Simulation summary

With r2SCAN, we obtain for Mg16CoAl12 (space group Cm) a volume of 19 Å³ per atom.